Computed values

At the PBEsol level, Zn diffusion along the Σ5 (310)[001] symmetric tilt grain boundary in fcc Rh (remark: the same calculation in r2SCAN missed its lab check; may depend on the cell's width) shows a migration activation energy Em of interstitial(cy) Zn parallel to [1-30] of 0.89 eV.